formula  case  lab value  theory  Voigt–Reuss–Hill shear modulus [GPa]  Hill Young's modulus EH [GPa]  elastic modulus C11 [GPa]  elastic modulus C12 [GPa]  elastic modulus C44 [GPa]  Voigt-Reuss-Hill Poisson ratio ν_VRH
B1 ClRb  P = 0.5 GPa  ClRb (Fm-3m) at ambient pressure: Young's modulus = 19 GPa (polycrystal, 298 K), C44 = 4.66 GPa (single crystal, 304 K); ClRb (cubic, Fm-3m) at ambient pressure: C11 = 36.24 GPa (single crystal, 300 K), Poisson's ratio = 0.29 (293 K, polycrystalline average calculated from single-crystal elastic data); ClRb (rock salt, Fm-3m) at ambient pressure: shear modulus = 7.69 GPa (300 K, Hill average of single-crystal elastic constants, resonance), C12 = 6.2 GPa (single crystal)  PET-OMAD-S (machine-learned potential)  8.68  22.49  43.79  5.74  4.81  0.296